DFT results

Sn₂Pb₅GeTe₂Se₆ [Cm]
functional: HSE06
remark: doubtful: it includes the strain energy of another functional's geometry
formation energy referenced to the Pm phases of SnGe₃TeSe₃ and SnPb₃TeSe₃: -33.93 meV per atom